hexagonal Ba$_{2}$Mn$_{2}$As$_{2}$O (P6$_{3}$/mmc) | PBEsol (remark: not the ground state) | electronic DOS in a window of about ±0.4 eV centered on the Fermi energy: 0.379 states/eV per atom | DOS spin polarization near E$_{F}$: -19.74 % | modulus of rigidity (Hill average): 31.79 GPa | E$_{Hill}$: 79.90 GPa | c$_{11}$: 99.14 GPa | c$_{12}$: 49.48 GPa
monoclinic Sr$_{4}$RhSbO$_{8}$ (C2/m) | PBEsol (remark: doubtful) | electronic DOS in a window of about ±0.4 eV centered on the Fermi energy: 0.129 states/eV per atom
trigonal B$_{2}$NP (P3m1), at 6 gigapascals | LDA | electronic DOS in a window of about ±0.4 eV centered on the Fermi energy: 0.227 states/eV per atom
monoclinic Hg$_{8}$SSe$_{3}$Te$_{4}$ (C2/m) | LDA | electronic DOS in a window of about ±0.4 eV centered on the Fermi energy: 0.464 states/eV per atom
AlVAs2I2 (Amm2), +1.5% uniaxial strain along [100] | LDA | electronic DOS in a window of about ±0.4 eV centered on the Fermi energy: 0.618 states/eV per atom | max. atomic spin moment m$_{s}$: 2.372 μB
monoclinic PbSi$_{5}$C$_{5}$Sn (Cm) | PBE | electronic DOS in a window of about ±0.4 eV centered on the Fermi energy: 0.174 states/eV per atom
orthorhombic NbW$_{2}$MoSe$_{8}$ (Pmm2), +2% uniaxial strain parallel to [001] | LDA (remark: doubtful: the average over energy may be far from the value at the Fermi level itself, and can even change the other way) | electronic DOS in a window of about ±0.4 eV centered on the Fermi energy: 0.270 states/eV per atom
monoclinic W$_{6}$C$_{5}$ (C2/m) | LDA | electronic DOS in a window of about ±0.4 eV centered on the Fermi energy: 0.340 states/eV per atom